c-boron nitride, B_N, overall spin moment 1 μB when the defect charge is -1, 0 μB when it is -2 by HISS (remark: such values missed their lab check) → relaxation energy (charge -1, from the geometry of charge -2) 0.82 eV, Huang Rhys factor (charge -1, from the geometry of charge -2) 6.4, effective phonon energy (charge -1, along the -1/-2 configuration coordinate) 122 meV, relaxation energy (charge -2, from the geometry of charge -1) 0.85 eV, Huang Rhys factor (charge -2, from the geometry of charge -1) 6.2, effective phonon energy (charge -2, along the -1/-2 configuration coordinate) 133 meV
TiSi2 (titanium disilicide) (Fddd), randomly distributed substitutional Cl on Si sites, Si-site fraction 18%, overall site fraction 11.9/100 by PBEsol → shortest distance from Cl to the nearest Cl 2.71 Å, shortest distance from Cl to the nearest Ti 2.30 Å, shortest distance from Cl to the nearest Si 2.41 Å, shortest distance from Ti to the nearest Ti 2.92 Å, shortest distance from Ti to the nearest Si 2.43 Å, shortest distance from Si to the nearest Si 2.27 Å
calcium-doped HfO2 in the polar Pca2_1 phase, Ca on 6.25% of cation sites with compensating V_O on 3.12% of O sites, epitaxially strained to the (001) plane of the polar phase at +2% biaxial strain, in its own lowest-energy orientation, single Hf30Ca2O62 SQS by r2SCAN (remark: not checked against measurements) → shortest edge of the pseudocubic cell 4.989 Å, middle edge of the pseudocubic cell 5.135 Å, longest edge of the pseudocubic cell 5.362 Å
interstitial Sn in organosilicate glass (SiCOH), CH3/Si = 1/3, q = +2, midgap Fermi level, mean over the most stable site in each supercell by r2SCAN (remark: not checked against measurements; the glass is a bond-switching model) → solution energy (against bulk Sn) 3.59 eV, solution energy (against a free Sn atom) 0.46 eV
Cl/Si(111), coverage 10.4 Cl nm⁻², adsorbed on the clean 2×2 adatom/rest-atom reconstruction, cell area 1.53 nm² by r²SCAN+rVV10 (remark: a rebuilt layer, which a real surface needn't reach) → mean Bader charge before the modification (lifted surface Si bonded to 3 Cl of the added atoms) 0.13 e, mean Bader charge after the modification (lifted surface Si bonded to 3 Cl of the added atoms) 2.22 e
the product complex of the gas-phase ligand exchange TiH2F2 + SiH4 → TiH3F + SiH3F, singlet by PBE0-D3(BJ)//ωB97X-D3(BJ) (remark: not checked against measurements) → enthalpy at 298 K relative to the separated reactants 50.9 kJ/mol
SiH2I2* → SiHI2* + H* step on Si-terminated NbSi2(10-12) at a N(CH3)2 precoverage of 3.9 nm⁻², A = 1.53 nm² by RPBE//rev-vdW-DF2 (remark: an adsorbed state may be short-lived; it may split as it lands; the surface itself rearranges; the layer rearranges into a higher form than its reference, and a lower one may exist; only an estimate, as no saddle converged; the reactant is unbound in this method, so this means little) → activation barrier from the adsorbed reactant 1.92 eV
Q³ α-cristobalite SiO2(101) surface (4.9 SiOH nm⁻²), band of the antisymmetric C-H stretch of CH3 bonded to Al (4 modes per cell) at the reacting site after the step Hf-O-H* + AlMe3 → Hf-O-AlMe2* + CH4 (earlier: HfCl4 binds at O-H and loses Cl as HCl, then H2O replaces the grafted group's Cl with OH, releasing HCl (three times)), simulation cell of 1.6 nm² by rev-vdW-DF2 (remark: the product may have lower forms) → mean length of the stretching bonds 1.105 Å
zinc-blende GaAs (F-43m), O on As's site next to Si on Ga's site, charge +1, spin 1/2, about C1 symmetry, nucleus: O with 1 Si at 1.62 Å and 1 Ga at 1.98 Å, part of the defect, 3.08 Å from the atom with the most spin by DD-PBE0 on HSE06 geometries (remark: this charge is never the stable one) → isotropic ¹⁷O hyperfine coupling a -88.1 MHz, axial ¹⁷O hyperfine coupling b (A∥ = a + 2b) -4.36 MHz, quadrupole coupling eQVzz/h of ¹⁷O -5.60 MHz, net spin on the atom (in its Voronoi cell) 0.072 electrons
3-atom Zn cluster supported on H-covered Ru(0001) (one full layer of H, all in fcc hollows), putative global minimum, unreacted with the surface by r²SCAN+rVV10 (remark: this method missed its lab check) → binding energy per atom against isolated adatoms (positive if bound) 0.48 eV, energy to detach one atom as an isolated adatom 0.74 eV, energy per atom relative to the bulk metal 0.51 eV, binding energy per atom against free atoms (positive if bound) 1.18 eV
step cyclo[CH(SiI3)CHCHCHCH]* → (C5H5)* + SiI3* on Ni/Si-terminated NiSi(010) (axes b < a < c) by rev-vdW-DF2 → Si-C distance in the transition state (breaking bond) 2.63 Å, magnitude of the transition state's imaginary frequency (rigid slab) 66 cm-1, net Bader charge on the adsorbate in the transition state -1.40 e, zero-point correction to the forward barrier -0.05 eV
4H-carborundum (P6_3mc), Cl_C–C_Si pair, 4H polytype, charge 0, spin 1/2, on the hexagonal site of C and the quasi-cubic site of Si, about Cs symmetry, nucleus: Si with 4 C at 1.88 to 1.89 Å, 2.65 Å from the atom with the most spin by DD-PBE0 on HSE06 geometries (remark: the isotropic part lacks core polarization) → isotropic ²⁹Si hyperfine coupling a -23.6 MHz, axial ²⁹Si hyperfine coupling b (A∥ = a + 2b) -1.20 MHz
(10-10)-oriented GaN whose outermost Ga atoms each carry one NH2 and whose outermost N atoms each carry one H, C atom (in C2H6Ga; bonded to 3 H and Ga; one of 2 alike) of the adsorbed product of the step N-H* + GaMe3 → N-GaMe2* + CH4, adsorption density 1.01 nm⁻² by HSE06 ΔSCF on r²SCAN+rVV10 geometries (remark: not checked against measurements; the product may have lower forms) → core-level C 1s binding-energy shift (relative to C bonded to 3 H and Ga in gaseous GaMe3) -1.59 eV
amorphous gallium-zinc oxide (1:2 Ga:Zn), Zn atom (bonded to 4 O; 3.98 Å from the defect) at an O vacancy holding one H (charge +1; as H on metal; the missing O was bonded to 4 Zn; nearest metals Zn at 1.7 Å, Zn at 1.9 Å, Zn at 2.1 Å, Zn at 2.4 Å and Zn at 3.4 Å) by r2SCAN (remark: not checked against measurements; a learned potential made the glass; without the cell's charged background, about 0.2 eV higher per unit of positive charge; with the core hole its sign may differ) → initial-state Zn 1s binding-energy shift (relative to its element's mean in the defect-free film) 0.30 eV, initial-state Zn 1s binding-energy shift (relative to the same atom without the defect) 0.13 eV
Ga_Hf defect near the interface between amorphous HfO2 and the amorphous In3GaZn2O8 beneath it, distance to interface 1 = 5.8 Å, in a-HfO2, O coordination number 6 by HSE06 (remark: one site in one model; a metastable level; this method missed its lab check) → transition level above valence band of amorphous In3GaZn2O8 (0/-1) 0.36 eV, transition level below conduction band of amorphous In3GaZn2O8 (0/-1) 1.90 eV, transition level above valence band of amorphous HfO2 (0/-1) 0.83 eV, transition level below conduction band of amorphous HfO2 (0/-1) 4.72 eV
amorphous 2:3:1 indium-gallium-zinc oxide, Ga atom (bonded to 4 O; 2.32 Å from the defect) at an O vacancy (charge +2; the missing O was bonded to 1 In and 2 Ga; nearest metals In at 2.0 Å, Ga at 2.3 Å, Ga at 2.5 Å, Ga at 3.5 Å and Ga at 3.7 Å) by r2SCAN (remark: such values missed their lab check; a learned potential made the glass; includes a lasting rearrangement of the glass) → quadrupole coupling C_Q of ⁷¹Ga 24.7 MHz, field-gradient asymmetry η 0.77
β-phase Ga2O3 (010) facet with a hydroxyl layer of 5.8 terminally bound and 5.8 bridge-bonded OH per nm², surface O atom (bonded to H and Ga, and to Zr of the adsorbate; 0.3 Å below the adsorbate-free surface's top heavy atom) beside the adsorbed product of the step O-H* + Zr(NMe2)4 → O-Zr(NMe2)3* + HNMe2, adsorption density 0.73 nm⁻² by HSE06 ΔSCF on r²SCAN+rVV10 geometries (remark: its lab check passed, but had no case like this; the product may have lower forms) → core-level O 1s binding energy (from the vacuum level of the adsorbate-free surface, calibrated to one measured line) 537.09 eV, core-level O 1s binding-energy shift (relative to the substrate's own line) 1.34 eV
alpha-aluminium oxide, Zn_Al–Hf_Al pair, charge -1, spin 1/2, about C1 symmetry, nucleus: Al with 6 O at 1.81 to 2.00 Å, 3.27 Å from the atom with the most spin by HSE06 (remark: the isotropic part lacks core polarization) → principal ²⁷Al hyperfine value (smallest in size) 12.2 MHz, principal ²⁷Al hyperfine value (middle in size) 13.5 MHz, principal ²⁷Al hyperfine value (largest in size) 15.0 MHz
amorphous 1:3:2 indium-gallium-zinc oxide, In atom (bonded to 6 O at 2.05 to 2.45 Å), quenched sample no. 8, free of defects by r2SCAN (remark: such values missed their lab check, which had only other elements; a learned potential made the glass) → quadrupole coupling C_Q of ¹¹⁵In 254 MHz, field-gradient asymmetry η 0.82
pyridine adsorbed on AlN(10-10), with one F on each top Al and one H on each top N, not dissociated, surface concentration 1.08E14 cm-2 by rev-vdW-DF2//r²SCAN+rVV10 (remark: not checked against measurements) → adsorption energy (negative if bound) -0.63 eV
surface reaction Si2H6(ads) + Cl(ads) → SiH3SiH2(ads) + HCl(ads) on Rh(211) bearing 5.6 preadsorbed Cl per nm², A = 1.07 nm² by optB88-vdW//rev-vdW-DF2 (remark: not checked against measurements; an adsorbed state may be short-lived; only a state on top of the layer, and a chemisorbed one may have been missed; it may split as it lands; a bond is so stretched that an adsorbate may be little more than its pieces) → reaction energy (each species adsorbed separately) -1.18 eV
elementary step Al(N(CH3)2)(C5H4Et)* -> Al(C5H4Et)* + N(CH3)2* over Al/Co-terminated CoAl(110) by harmonic transition-state theory on optB88-vdW//rev-vdW-DF2 (remark: the same calculation in rev-vdW-DF2 missed its lab check on barriers; an adsorbate's ring lies on the surface, and has nearly left its metal) → log10 of the forward rate constant in s⁻¹ (200 °C) 5.2, log10 of the forward rate constant in s⁻¹ (300 °C) 6.6, log10 of the forward rate constant in s⁻¹ (400 °C) 7.7
rutile titania (P4_2/mnm), Fe_Ti, charge -1, spin 5/2, about D2h symmetry, nucleus: Ti with 6 O at 1.92 to 2.00 Å, 2.96 Å from the atom with the most spin, mean of 2 alike by r²SCAN on HSE06 geometries (remark: not checked against measurements; the sign means little, as η is near 1) → quadrupole coupling eQVzz/h of ⁴⁷Ti 18.1 MHz
LiNbO3-type lithium metatantalate, C_i, Δμ_i = 0 for all elements, relative to the elemental phases by r²SCAN with HSE06 band edges (remark: a lower state may be missing; not checked against measurements) → formation energy with Fermi level in mid gap 0.82 eV